Calculated properties

HSE06 ΔSCF on r²SCAN+rVV10 geometries run on hydroxylated monoclinic HfO2(-111) surface (2.3 terminal OH/nm², 2.3 bridging OH/nm²), surface Hf atom (bonded to 6 O, and to N of the adsorbate; 1.8 Å below the adsorbate-free surface's top heavy atom) beside intact adsorbed benzotriazole, coverage 0.76 per nm² (remark: its lab check passed, but had no case like this; less sure for a transition metal in a compound) finished: E_B(Hf 4f7/2) − E_B(substrate Hf 4f7/2) = 0.13 eV